First-principles data

Within r²SCAN, La4NiSn3 (space group Pmm2) is found to have a density of states at the Fermi level with spin-orbit coupling of 0.77 per eV per atom.